Y2IrNi (P4/mmm), neutral Ir-on-Y antisite, 32-atom cell, from the pure elements by vdW-DF-cx (remark: doubtful: it includes the strain energy of another functional's geometry) → defect formation energy 2.7 eV
Ti2TaRu6Al3 (P-3m1), V_Ru⁰ center (next to 4 Al, 3 Ta and 1 Ti), 36-atom cell, from the pure elements by HSE06 (remark: doubtful: it includes the strain energy of another functional's geometry) → defect formation energy 2.9 eV
Mg14GaSn (P-6m2), neutral N interstitial, 32-atom cell, from the pure elements by MACE-MPA-0 (machine-learned potential) → defect formation energy -1.4 eV
La2MoO6 (P2_1/c), V_O⁰ center (site 3 of 3), 36-atom cell, from the pure elements by HSE06 (remark: doubtful: two programs disagree under PBEsol) → defect formation energy 3.5 eV
Ba2AgZn4Ge3 (P-4m2), V_Zn⁰ center (site 1 of 3), 40-atom cell, from the pure elements by rev-vdW-DF2 (remark: doubtful: it includes the strain energy of another functional's geometry) → defect formation energy 0.8 eV
Ti7MoC4 (R3m), neutral Ti interstitial, 24-atom cell, from the pure elements by r2SCAN+SOC → defect formation energy 4.6 eV
GaAl6As6Sb (Cm), V_As⁰ center (site 3 of 6), 42-atom cell, from the pure elements by r2SCAN → defect formation energy 4.5 eV
CaLa5Au6 (C2/m), Ca_i⁰ center, 24-atom cell, from the pure elements by HSE06 (remark: doubtful: it includes the strain energy of another functional's geometry) → defect formation energy 2.4 eV
NbV4In (F-43m), neutral vanadium-on-indium antisite, 24-atom cell, from the pure elements by r2SCAN → defect formation energy 0.0 eV
HfPtS2Se2 (P-3m1), Pt_Se⁰ center, 24-atom cell, from the pure elements by PET-OMat-S (machine-learned potential) (remark: doubtful: it includes the strain energy of another functional's geometry) → defect formation energy 1.9 eV
ZrMo2Se4Te2, V_Te⁰ center (next to 1 Mo and 2 Zr) in a sheet, 27-atom cell, from the pure elements by MACE-MPA-0 (machine-learned potential) → defect formation energy 1.6 eV
Sr5Pd2Ag (Fmmm), Sr_i⁰ center, 32-atom cell, from the pure elements by PET-MAD-S 1.6 (machine-learned potential) → defect formation energy 2.5 eV
MgSiO3 (Imm2), Mg_Si⁰ center (site 1 of 2), 30-atom cell, from the pure elements by r2SCAN → defect formation energy 5.5 eV
Hf6IrSb2 (P31m), V_Hf⁰ center (13-fold site), 27-atom cell, from the pure elements by PBEsol → defect formation energy 2.6 eV
VNbMo2O10 (P4mm), O_i⁰ center, 28-atom cell, from the pure elements by r2SCAN → defect formation energy -0.7 eV
LiNb3O8 (P1), V_O⁰ center (site 4 of 8), 36-atom cell, from the pure elements by HSE06 (remark: doubtful: it includes the strain energy of another functional's geometry) → defect formation energy 5.1 eV